Computed values

Q: What does MACE-MPA-0 (machine-learned potential) give for ordered NaMgSb0.25P0.75 [#8]?
A: The polycrystalline shear wave velocity is 2.583 km s⁻¹ and the θD from the mean sound velocity is 285.6 K.

Task: estimate the HSE06 result for a two-dimensional crystal of Bi2InSbTe6 [#8] (1 layer) (remark: doubtful).
Answer: E_vac − E_VBM 5.40 eV

Task: estimate the GFN1-xTB (tight binding) result for a neutral W_Se center in NbWS3Se [#156] (24-atom cell) (remark: doubtful: the average over energy may be far from the value at the Fermi level itself, and can even change the other way).
Answer: DOS near EF (about ±0.4 eV) 0.554 states/eV per atom

Task: estimate the r2SCAN+D3(BJ) result for a two-dimensional crystal of Bi2S3 (bismuth sulfide) [#166] (2 layers).
Answer: cleavage energy Ecl 0.31 J/m2

Task: estimate the PBE+D3(BJ) result for MgZn4S5 [R3m].
Answer: E_f -1.00 eV per atom

Task: estimate the WC result for MnNiAs2O6 [R3m].
Answer: maximum local spin moment 2.542 μ_B

Q: What does LDA give for Ga substituting for Sn in SnCdSeTe [R3m] (1 in 7) (remark: doubtful: it includes the strain energy of another functional's geometry)?
A: The substitution energy is 0.11 eV.

Q: What does PET-OMat-S (machine-learned potential) give for the (10-10) surface of Zr3C2N [P6322] (14.6 Å film)?
A: The surface energy σ is 2.29 J/m2.